Simulation summary

Task: estimate the r2SCAN meta-GGA result for Pd3Pt (P-6m2, #187) (keeping the PtAu3 lattice).
Answer: basal-plane resistivity scaling figure of merit (ρ0λ) 4.408 10⁻¹⁶ Ω m² and ρ0λ along c 9.719 10⁻¹⁶ Ω m²

Q: What does DFT (PBEsol) give for MoCuAl4 (P4/mmm)?
A: The basal-plane resistivity scaling figure of merit (ρ0λ) is 14.68 10⁻¹⁶ Ω m², the ρ0λ along c is 15.05 10⁻¹⁶ Ω m² and the Poisson's ratio (Voigt–Reuss–Hill average) is 0.379.

Task: estimate the DFT (PBEsol) result for Nb2Pd3Ta (P4/mmm, #123).
Answer: basal-plane resistivity scaling figure of merit (ρ0λ) 6.719 10⁻¹⁶ Ω m², ρ0λ along c 7.571 10⁻¹⁶ Ω m², Poisson's ratio (Voigt–Reuss–Hill average) 0.320, longitudinal wave speed cL in a polycrystal 5.297 km s⁻¹, aggregate shear-wave velocity VS 2.725 km s⁻¹ and Debye temperature (elastic) 362.4 K

Q: What does r2SCAN meta-GGA give for AgCu2Mg (P4/mmm, #123) (keeping the MgRhCu2 lattice)?
A: The basal-plane resistivity scaling figure of merit (ρ0λ) is 7.453 10⁻¹⁶ Ω m² and the ρ0λ along c is 7.487 10⁻¹⁶ Ω m².

Task: estimate the r2SCAN meta-GGA result for NiRu3 (P-6m2, #187).
Answer: basal-plane resistivity scaling figure of merit (ρ0λ) 5.368 10⁻¹⁶ Ω m² and ρ0λ along c 8.082 10⁻¹⁶ Ω m²

Q: What does DFT (PBEsol) give for MoTa2W2 (I4mm, #107)?
A: The basal-plane resistivity scaling figure of merit (ρ0λ) is 7.425 10⁻¹⁶ Ω m², the ρ0λ along c is 10.31 10⁻¹⁶ Ω m², the Poisson's ratio (Voigt–Reuss–Hill average) is 0.320, the longitudinal wave speed cL in a polycrystal is 4.968 km s⁻¹, the aggregate shear-wave velocity VS is 2.559 km s⁻¹ and the Debye temperature (elastic) is 336.7 K.

Task: estimate the DFT (PBEsol) result for Al2VZr (P4/mmm, #123).
Answer: basal-plane resistivity scaling figure of merit (ρ0λ) 10.84 10⁻¹⁶ Ω m², ρ0λ along c 11.43 10⁻¹⁶ Ω m², Poisson's ratio (Voigt–Reuss–Hill average) 0.287, longitudinal wave speed cL in a polycrystal 6.506 km s⁻¹, aggregate shear-wave velocity VS 3.555 km s⁻¹ and Debye temperature (elastic) 465.6 K

Q: What does r2SCAN+D3(BJ) give for AgAlTa (I4mm, #107)?
A: The basal-plane resistivity scaling figure of merit (ρ0λ) is 14.48 10⁻¹⁶ Ω m² and the ρ0λ along c is 15.49 10⁻¹⁶ Ω m².